Computed values

At the r²SCAN level, the (110) facet of RhGa₁₃In₂O₂₄ [#2] shows a valence band maximum below the vacuum level of 5.74 eV.

At the r²SCAN level, RhNi₂Y₃Sb₃ [#119] shows an atomic volume of 21.9 Å³/atom.

According to r²SCAN, H in an interstitial position (Hᵢ) in Al₁₉Co₈Li₉ [#162] has a binding energy of a single interstitial H atom of -0.20 eV, a relaxation volume of one H interstitial of 3.6 Å^3 and a H-induced change in net cell magnetic moment (one atom added) of 0.00 μ_B.

According to G₀W₀@r²SCAN (with r²SCAN's spin-orbit coupling added), SnInScZnO₆ [#146] has a calculated E_g^dir (G0W0+SOC) of 4.41 eV and a calculated minimum direct gap minus fundamental gap from G0W0 with spin-orbit coupling of 0.03 eV.